B3LYP-D4/C-PCM predicts that H₂F₃⁻-induced rupture of the Si–O linkage of Si(OH)₃-OH in aqueous medium (3 further explicit waters, etchant at 1 mol/L, associative path) (remark: this method missed its lab check) has a rise in G at 25 °C evaluated between the same two points as the ωB97M-V barrier of 54.6 kJ mol⁻¹.
B3LYP-D4/C-PCM gives the aqueous cleavage of the Si-Si bond of SiF-Si under the dimer of a nine-atom cage cut from Si(100) and capped with H (a cluster model of silicon) by water (3 further explicit waters, in pure water, direct path with no adduct) (remark: this method missed its lab check; a structure keeps a stray imaginary mode; the vibrations don't confirm a saddle; a lower path may exist) a rise in G at 25 °C evaluated between the same two points as the ωB97M-V barrier of 110.6 kJ mol⁻¹.
B3LYP-D4/C-PCM predicts that the water-induced splitting of the Si–N linkage of Si(OH)₃-NH₂ (a molecular model of silicon nitride) in aqueous media (4 further explicit waters, in pure water, associative path) (remark: this method missed its lab check; ωB97M-V's Si-N barriers are far below those from measured etch rates) has a rise in G at 25 °C evaluated between the same two points as the ωB97M-V barrier of 53.7 kJ mol⁻¹.
B3LYP-D4/C-PCM gives the aqueous cleavage of the Si-O bond of Si(OSiH3)2(CH3)-OSiH3 (a cluster model of a low-k organosilicate) by H2O2 (keeping its O-O bond) (3 further explicit waters, etchant at 1 mol/L, associative path) (remark: this method missed its lab check) a rise in G at 25 °C evaluated between the same two points as the ωB97M-V barrier of 114.0 kJ mol⁻¹.
B3LYP-D4/C-PCM gives the aqueous cleavage of the Si-O bond of Si-OH at a corner of the cube Si8O12, whose other corners bear H (a cluster model of SiO2) by HF2⁻ (3 further explicit waters, etchant at 1 mol/L, associative path) (remark: this method missed its lab check) a rise in G at 25 °C evaluated between the same two points as the ωB97M-V barrier of 60.4 kJ mol⁻¹.
B3LYP-D4/C-PCM gives the aqueous-phase reaction of OH⁻ and N(CH₃)₄⁺ with the silicon cluster model SiH₂(SiH₃)-SiH₃ that breaks the Si–Si bond (3 further explicit waters, etchant at 1 mol/L, its parts already together, associative path) (remark: this method missed its lab check) a rise in G at 25 °C evaluated between the same two points as the ωB97M-V barrier of 59.8 kJ mol⁻¹.
B3LYP-D4/C-PCM gives the aqueous oxidation of the Ge-H bond of GeH(GeH3)2-H (a cluster model of germanium) by H2O2 with F⁻ (3 further explicit waters, etchant at 1 mol/L, its parts already together, one-step oxidation) (remark: this method missed its lab check; B3LYP-D4 and ωB97M-V disagree, so the saddle may be misplaced; ωB97M-V's barriers for Ge and SiGe are far above those from measured etch rates) a rise in G at 25 °C evaluated between the same two points as the ωB97M-V barrier of 118.0 kJ mol⁻¹.
B3LYP-D4/C-PCM predicts that the oxidation of the Ge–Si bond in the SiGe cluster model GeHF₂-SiH₃ by H₂O₂ in aqueous solution (3 further explicit waters, etchant at 1 mol/L, multistep oxidation) (remark: this method missed its lab check; ωB97M-V's barriers for Ge and SiGe are far above those from measured etch rates) has a rise in G at 25 °C evaluated between the same two points as the ωB97M-V barrier of 56.2 kJ mol⁻¹.
B3LYP-D4/C-PCM predicts that the aqueous cleavage of the Ge-N bond of Ge(OH)3-NHGeH3 (a cluster model of germanium oxynitride) by HF with H3O⁺ (3 further explicit waters, etchant at 1 mol/L, its parts already together, associative path) (remark: this method missed its lab check) has a rise in G at 25 °C evaluated between the same two points as the ωB97M-V barrier of 59.4 kJ mol⁻¹.
B3LYP-D4/C-PCM gives the reaction Si(OH)₃-OSn(OH)₃ + H₃PO₄ (aqueous Si–O cleavage, Sn silicate cluster model) (3 further explicit waters, etchant at 1 mol/L, associative path) (remark: this method missed its lab check; the metal has fewer neighbors than in many solids, so may react far more easily than its film; the metal may hold too few waters; forms with a further bridge, which can be much lower, were left out) a rise in G at 25 °C evaluated between the same two points as the ωB97M-V barrier of 60.3 kJ mol⁻¹.
B3LYP-D4/C-PCM gives the aqueous cleavage of the Si-H bond of Si(OSiH3)3-H (a cluster model of silicon's native oxide) by HF with acetic acid (3 further explicit waters, etchant at 1 mol/L, its parts already together, associative path) (remark: this method missed its lab check) a rise in G at 25 °C evaluated between the same two points as the ωB97M-V barrier of 99.6 kJ mol⁻¹.
B3LYP-D4/C-PCM gives the aqueous cleavage of the Ge-S bond of Ge(OH)3-SGeH3 (a cluster model of sulfur-passivated germanium) by acid hydrolysis with H3O⁺ (3 further explicit waters, etchant at 1 mol/L, associative path) (remark: this method missed its lab check; probably too high, as the hydronium must stay beside the bond) a rise in G at 25 °C evaluated between the same two points as the ωB97M-V barrier of 105.0 kJ mol⁻¹.
B3LYP-D4/C-PCM gives the aqueous oxidation of the Si-Si bond of Si(OSiH3)(SiH3)(OH)-SiH3 (a cluster model of silicon with oxygen) by peracetic acid (3 further explicit waters, etchant at 1 mol/L, multistep oxidation) (remark: this method missed its lab check) a rise in G at 25 °C evaluated between the same two points as the ωB97M-V barrier of 71.9 kJ mol⁻¹.
B3LYP-D4/C-PCM predicts that the aqueous cleavage of the Si-O bond of Si(OH)2F-OSiH3 (a cluster model of SiO2) by NH3 (3 further explicit waters, etchant at 1 mol/L, associative path) (remark: this method missed its lab check) has a rise in G at 25 °C evaluated between the same two points as the ωB97M-V barrier of 101.5 kJ mol⁻¹.
B3LYP-D4/C-PCM gives acidic Si–O hydrolysis (cluster: Si(OH)₃-OSi(OH)₃, model for: SiO₂, etchant: aq. H₃O⁺) (3 further explicit waters, etchant at 1 mol/L, associative path) (remark: this method missed its lab check; probably too high, as the hydronium must stay beside the bond) a rise in G at 25 °C evaluated between the same two points as the ωB97M-V barrier of 96.9 kJ mol⁻¹.
B3LYP-D4/C-PCM predicts that the aqueous cleavage of the Ga-N bond of Ga(OH)2(H2O)-NH2 (a cluster model of GaN) by HF (3 further explicit waters, etchant at 1 mol/L, a path on which the metal first binds the new group) (remark: this method missed its lab check; the metal has fewer neighbors than in many solids, so may react far more easily than its film; the metal may hold too few waters; ωB97M-V's barriers on metals are below measured ones) has a rise in G at 25 °C evaluated between the same two points as the ωB97M-V barrier of 46.9 kJ mol⁻¹.
B3LYP-D4/C-PCM gives the aqueous oxidation of the Si-Si bond of SiH2-SiH2 in the ring SiH2(SiH2)3 (a cluster model of amorphous silicon) by H2O2 (3 further explicit waters, etchant at 1 mol/L, one-step oxidation) (remark: this method missed its lab check) a rise in G at 25 °C evaluated between the same two points as the ωB97M-V barrier of 109.5 kJ mol⁻¹.
B3LYP-D4/C-PCM gives the aqueous cleavage of the Si-O bond of Si(OSiH3)2(CH3)-OSiH3 (a cluster model of a low-k organosilicate) by HO2⁻ (keeping its O-O bond) (3 further explicit waters, etchant at 1 mol/L, associative path) (remark: this method missed its lab check) a rise in G at 25 °C evaluated between the same two points as the ωB97M-V barrier of 64.7 kJ mol⁻¹.
B3LYP-D4/C-PCM predicts that the aqueous cleavage of the Si-N bond of Si(OH)3-NHSiH3 (a cluster model of silicon nitride) by H2PO4⁻ (3 further explicit waters, etchant at 1 mol/L, associative path) (remark: this method missed its lab check; ωB97M-V's Si-N barriers are far below those from measured etch rates) has a rise in G at 25 °C evaluated between the same two points as the ωB97M-V barrier of 57.5 kJ mol⁻¹.
B3LYP-D4/C-PCM predicts that the aqueous oxidation of the Si-Si bond of SiH2(SiH3)-SiH3 (a cluster model of silicon) by H2SO5 (3 further explicit waters, etchant at 1 mol/L, its parts already together, one-step oxidation) (remark: this method missed its lab check) has a rise in G at 25 °C evaluated between the same two points as the ωB97M-V barrier of 110.8 kJ mol⁻¹.
B3LYP-D4/C-PCM gives the aqueous cleavage of the B-O bond of [B(OH)2F-OSiH3]⁻ (a cluster model of borosilicate glass) by H3PO4 (3 further explicit waters, etchant at 1 mol/L, dissociative path) (remark: this method missed its lab check) a rise in G at 25 °C evaluated between the same two points as the ωB97M-V barrier of 34.3 kJ mol⁻¹.
B3LYP-D4/C-PCM gives the aqueous cleavage of the Sb-O bond of Sb(OH)2-OSb(OH)2 (a cluster model of the native oxide of a III-V compound of Sb) by HCl (3 further explicit waters, etchant at 1 mol/L, its parts already together, associative path) (remark: this method missed its lab check) a rise in G at 25 °C evaluated between the same two points as the ωB97M-V barrier of 27.7 kJ mol⁻¹.
B3LYP-D4/C-PCM gives acidic In–O hydrolysis (cluster: InF₂(H₂O)-OIn(OH)₂(H₂O), model for: In₂O₃, etchant: aq. H₃O⁺) (3 further explicit waters, etchant at 1 mol/L, hydrolysis) (remark: this method missed its lab check; the metal has fewer neighbors than in many solids, so may react far more easily than its film; the metal may hold too few waters; ωB97M-V's barriers on metals are below measured ones; forms with a further bridge, which can be much lower, were left out) a rise in G at 25 °C evaluated between the same two points as the ωB97M-V barrier of 45.3 kJ mol⁻¹.
B3LYP-D4/C-PCM predicts that In-P bond breaking by H2O in the water-solvated In(OH)₂(H₂O)-PH₂ cluster model of InP (2 further explicit waters, in pure water, hydrolysis) (remark: this method missed its lab check; the metal has fewer neighbors than in many solids, so may react far more easily than its film; the metal may hold too few waters; ωB97M-V's barriers on metals are below measured ones) has a rise in G at 25 °C evaluated between the same two points as the ωB97M-V barrier of 85.9 kJ mol⁻¹.
B3LYP-D4/C-PCM predicts that the aqueous cleavage of the Zn-O bond of Zn(OH)(H2O)2-OZn(OH)(H2O)2 (a cluster model of an oxide of In, Ga, Zn or Sn, such as IGZO or ITO) by F⁻ (3 further explicit waters, etchant at 1 mol/L, a path on which the metal first binds the new group) (remark: this method missed its lab check; the metal has fewer neighbors than in many solids, so may react far more easily than its film; the metal may hold too few waters; ωB97M-V's barriers on metals are below measured ones; forms with a further bridge, which can be much lower, were left out) has a rise in G at 25 °C evaluated between the same two points as the ωB97M-V barrier of 30.4 kJ mol⁻¹.
B3LYP-D4/C-PCM gives the aqueous oxidation of the Ga-As bond of GaCl2(H2O)-AsH2 (a cluster model of GaAs) by Br2 (3 further explicit waters, etchant at 1 mol/L, multistep oxidation) (remark: this method missed its lab check; the metal has fewer neighbors than in many solids, so may react far more easily than its film; the metal may hold too few waters; ωB97M-V's barriers on metals are below measured ones) a rise in G at 25 °C evaluated between the same two points as the ωB97M-V barrier of 101.7 kJ mol⁻¹.
B3LYP-D4/C-PCM gives the aqueous cleavage of the B-O bond of B(OH)2-OPO(OH)2 (a cluster model of borophosphosilicate glass) by acid hydrolysis with H3O⁺ (3 further explicit waters, etchant at 1 mol/L, associative path) (remark: this method missed its lab check; probably too high, as the hydronium must stay beside the bond) a rise in G at 25 °C evaluated between the same two points as the ωB97M-V barrier of 37.7 kJ mol⁻¹.
B3LYP-D4/C-PCM gives the aqueous cleavage of the Si-C bond of SiF3-CH3 (a cluster model of a low-k organosilicate) by HF2⁻ (6 further explicit waters, etchant at 1 mol/L, associative path) (remark: this method missed its lab check) a rise in G at 25 °C evaluated between the same two points as the ωB97M-V barrier of 124.0 kJ mol⁻¹.
B3LYP-D4/C-PCM predicts that the aqueous cleavage of the Si-N bond of Si(OH)3-N(SiH3)2 (a cluster model of silicon nitride) by OH⁻ with N(CH3)4⁺ (3 further explicit waters, etchant at 1 mol/L, its parts already together, associative path) (remark: this method missed its lab check; ωB97M-V's Si-N barriers are far below those from measured etch rates) has a rise in G at 25 °C evaluated between the same two points as the ωB97M-V barrier of 90.3 kJ mol⁻¹.
B3LYP-D4/C-PCM gives the aqueous cleavage of the Sn-O bond of Sn(CH3)(OH)2-OSn(OH)2CH3 (a cluster model of a tin-oxo resist) by HF (3 further explicit waters, etchant at 1 mol/L, a path on which the metal first binds the new group) (remark: this method missed its lab check; the metal has fewer neighbors than in many solids, so may react far more easily than its film; the metal may hold too few waters; ωB97M-V's barriers on metals are below measured ones; forms with a further bridge, which can be much lower, were left out) a rise in G at 25 °C evaluated between the same two points as the ωB97M-V barrier of 35.4 kJ mol⁻¹.
B3LYP-D4/C-PCM predicts that the aqueous cleavage of the Si-H bond of Si(OH)-H on an edge of a ten-atom cage cut from silicon and capped with H, as on a (100) face (a cluster model of silicon) by water (3 further explicit waters, in pure water, associative path) (remark: this method missed its lab check) has a rise in G at 25 °C evaluated between the same two points as the ωB97M-V barrier of 122.2 kJ mol⁻¹.
B3LYP-D4/C-PCM predicts that the cleavage of the Si–N bond of the silicon nitride cluster model Si(NHSiH₃)(NH₂)₂-NH₂ by H₃PO₄ in aqueous solution (3 further explicit waters, etchant at 1 mol/L, associative path) (remark: this method missed its lab check; ωB97M-V's Si-N barriers are far below those from measured etch rates) has a rise in G at 25 °C evaluated between the same two points as the ωB97M-V barrier of 38.0 kJ mol⁻¹.